DFT results

At the r2SCAN+SOC level, the point defect Ti_Ru in CsCl-type RuAl (1/16 substitution) (remark: doubtful: it includes the strain energy of another functional's geometry) shows a substitutional energy of -0.1 eV. According to DD-RSH-CAM, the point defect Y_La in rhombohedral CsLaSTe [R3m] (1/13 substitution) has a theoretical max. energy gap near EF of 2.853 eV and a theoretical ε(lowest unoccupied) − ε(highest occupied) of 2.853 eV. At the vdW-DF3-opt1 level, orthorhombic SiN [Pnnm] shows a theoretical bandgap energy of 1.7 eV. According to r2SCAN+SOC, the (110) surface of Y2CuGa [P4/mmm] (4.9 Å film) has a WF of 3.3 eV. At the r2SCAN level, a (101̄0)-oriented surface of trigonal AuNiBi₂ [P3̄m1] (3.8 Å thin film) (remark: doubtful) shows a WF of 4.2 eV. According to HISS, the point defect Sb_As (next to 4 Y and 2 Zr) in orthorhombic Y₃ZrAs₄ [Cmmm] (1/16 substitution) has an electronic density of states near the Fermi level (within about 0.4 eV) of 0.202 states/eV per atom. At the HSEsol level, the point defect V_Ge⁰ in tetragonal LaMnGe [P4/nmm] (24-site supercell) (remark: doubtful: the result may owe much to the strain of another method's geometry) shows an electronic density of states near the Fermi level (within about 0.4 eV) of 0.452 states/eV per atom and a spin polarisation near the Fermi level of -50.58 %. At the PBEsol level, the point defect Li_Pt in tetragonal Ba₃PtO₄ [I4/mmm] (1/4 substitution) shows a theoretical max. energy gap near EF of 1.811 eV and a theoretical ε(lowest unoccupied) − ε(highest occupied) of 0.000 eV.